When rhombohedral ordered Mg₀.₅Zn₀.₅HfO₃ (R3) is calculated with DFT-PBEsol, the conduction-band effective mass is 0.45 m0.
We ran vdW-DF-C09 on orthorhombic ordered MoSe₀.₅Te₁.₅ (Pmn2₁) and found that its conduction-band effective mass is 0.51 m0.